DFT results

the reaction Ir(cod)(Cp)* → Ir(cyclo[CCH2CH2CHCHCH2CH2CH])(Cp)* + H* on Ir(100), cod: 1,5-cyclooctadiene
functional: harmonic transition-state theory on optB88-vdW//rev-vdW-DF2
remark: the same calculation in rev-vdW-DF2 missed its lab check on barriers; an adsorbate's ring lies on the surface, and has nearly left its metal
log₁₀(k_−1/s⁻¹), reverse step, per site with θ = 1 for each reacting adsorbate, T = 300 °C: -19.5

unsaturated bond on a Ge atom bonded to three O atoms, close to the interface of GeO2 on Ge(001), 3.7 Å into the amorphous GeO2 from interface 2, total charge 0, reaction: Ge-H + HCl → Ge-Cl + H2
functional: DFT-HSE06
remark: one path at one site in one model; not checked against measurements
saddle-point energy measured from the neutral passivated site and a gas-phase HCl molecule at infinite separation: 2.56 eV
final-state energy EFS measured from the neutral passivated site and gas-phase HCl at infinite separation: 0.51 eV
ΔE of reaction, isolated reactants to isolated products: 0.21 eV

Si2N2O (Cmc21), sinoite structure, axes c < b < a, in shear on (100) along [001], other stresses relaxed
functional: DFT-PBEsol
true shear stress at a shear strain of 1.4%: 0.80 GPa
true shear stress at a shear strain of 3.5%: 2.01 GPa
true shear stress at a shear strain of 7%: 4.02 GPa
true shear stress at a shear strain of 10.5%: 6.06 GPa
true shear stress at a shear strain of 14%: 8.08 GPa
true shear stress at a shear strain of 17.5%: 10.1 GPa

gas-phase oxidative addition Rh(EtCp)(CO) + HF → RhH(EtCp)F(CO)
functional: transition-state theory with Eckart tunneling on ωB97M-V//ωB97X-D3(BJ)
remark: this method missed its lab check on rates; may be far slower at low pressure
decadic logarithm of the fraction of reactive collisions in the infinite-pressure limit at 100 °C: -6.0
decadic logarithm of the fraction of reactive collisions in the infinite-pressure limit at 200 °C: -5.7
decadic logarithm of the fraction of reactive collisions in the infinite-pressure limit at 300 °C: -5.5
decadic logarithm of the fraction of reactive collisions in the infinite-pressure limit at 400 °C: -5.3

SiH4* ⟶ SiH3* + H* on a 8.9 nm⁻² Cl-precovered, Si-terminated IrSi(011) surface (b < a < c), simulation cell of 1.57 nm² in the surface plane
functional: harmonic transition-state theory on RPBE//rev-vdW-DF2
log10 kf(200 °C) in s⁻¹: -2.5
log10 kf(300 °C) in s⁻¹: -0.4
log10 kf(400 °C) in s⁻¹: 1.1
log₁₀(k_−1/s⁻¹), reverse step, per site with θ = 1 for each reacting adsorbate, T = 300 °C: -2.8

a-InGaZnO (In:Ga:Zn = 10:1:1), O atom (bonded to 3 In and 1 Ga; 3.73 Å from the defect) at an O vacancy (charge +2; the missing O was bonded to 4 In; nearest metals In at 2.1 Å, In at 2.4 Å, In at 2.4 Å, In at 2.7 Å and In at 3.6 Å)
functional: LAK on r²SCAN geometries
remark: such values missed their lab check; a learned potential made the glass
C_Q(¹⁷O): 3.61 MHz

amorphous oxide of In and Zn in the atomic ratio 1:2, O atom (bonded to 2 In and 2 Zn; 3.20 Å from the defect) at interstitial H (charge -1; as a hydroxyl; nearest metals In at 2.4 Å, Zn at 2.5 Å, Zn at 2.5 Å, In at 2.6 Å and Zn at 3.4 Å)
functional: DFT-r2SCAN
remark: not checked against measurements; a learned potential made the glass; it may ionize in a larger cell; metals trap two of the electrons, and in HSE06 such forms are almost never as stable as charge +1; without the cell's charged background, about 0.2 eV higher per unit of positive charge; with the core hole its sign may differ
initial-state ΔBE(O 1s) vs. the O mean in the defect-free film: -0.20 eV
O 1s binding energy shift without final-state effects, relative to the same atom in the absence of the defect: -0.12 eV

electron-impact dissociative ionization of gaseous MoF5(hmds) to neutral MoF5 and a rearranged hmds⁺ cation, with 2 electrons leaving, hmds: bis(trimethylsilyl)amido
functional: B2GP-PLYP-D3(BJ)//ωB97X-D3(BJ)
remark: not checked against measurements
reaction threshold energy from thermochemistry at 0 K: 8.42 eV